Computed values

PBEsol on r2SCAN+rVV10 geometries predicts that a shorted capacitor of polar (Pca21) Hf0.5Zr0.5O2 (001) between Ti-ended TiN(111) electrodes (8 cation planes thick, ordered alloy, rock-salt TiN strained to fit the film, abrupt single-domain model, polarization counted from cubic fluorite, with La in place of all the outermost cations and 1/2 O removed for each outermost cation at its top interface, at the top electrode) (remark: the same calculation in r2SCAN+rVV10 missed its lab check; sensitive to spin; includes any change in the interface's bonding) has a Δφ_Bn on switching P from pointing toward the electrode to pointing away from it of 0.74 eV.